DFT results

formula & space group & theory & result \\
\hline
triclinic Zr3PoCl7 & P1, no. 1 & r²SCAN+rVV10 & mean Bader charge (Zr) 1.84 e; mean Bader charge (Po) -0.65 e; mean Bader charge (Cl) -0.70 e \\
orthorhombic molybdenum chromium boride (Mo3CrB4) & Amm2, no. 38 & r2SCAN & mean Bader charge (Mo) 0.74 e; mean Bader charge (Cr) 0.90 e; mean Bader charge (B) -0.78 e \\
orthorhombic C8H16Br4S4Sn & Cmcm, no. 63 & r²SCAN+rVV10 & mean Bader charge (Sn) 1.72 e; mean Bader charge (C) -0.09 e; mean Bader charge (H) 0.07 e; mean Bader charge (S) 0.00 e; mean Bader charge (Br) -0.52 e \\
monoclinic C16H14I2N2 & P21/c, no. 14 & r²SCAN+rVV10 & mean Bader charge (C) 0.09 e; mean Bader charge (H) 0.05 e; mean Bader charge (N) -1.25 e; mean Bader charge (I) 0.14 e \\